DFT results

Crystal	Symmetry	System	Theory	Remark	Quadrupole coupling eQVzz/h of ²⁷Al [MHz]
alpha-Al2O3	R-3c	Zn on Al's site, charge 0, spin 1/2, about C1 symmetry, nucleus: Al with 6 O at 1.85 to 1.96 Å, 1.89 Å from the atom with the most spin	PBEsol on HSE06 geometries	not a gapped ground state in this method; the sign means little, as η is near 1	-1.72